{"formula": "low-density amorphous InGaZnO4 (5.53 g/cm³)", "case": "O atom (neighbours Ga at 1.84 Å (which has 5 O), In at 2.10 Å (5 O), In at 2.15 Å (6 O)), melt-quench model no. 2, without defects, 1 eV smearing, energy calibration from the experimental ZnO peak position", "xc": "r²SCAN with half a core hole", "remark": "such values missed their lab check; a learned potential made the glass", "oxygen K-edge absorption peak energy (5th of 6 peaks) [eV]": 542.9, "oxygen K-edge absorption peak energy (6th of 6 peaks) [eV]": 547.0}